Calculated properties

With DFT-r2SCAN, we obtain for CuGeSiP$_{3}$ (Cc, #9) an energy relative to the Cm order with 71% unlike pairs of -4.741 meV/atom. Calculations on AgCdInSe$_{3}$ (Cc, #9) with TPSSh (remark: doubtful: it includes the strain energy of another functional's geometry) yield an energy relative to the Cm order with 71% unlike pairs of -0.384 meV/atom.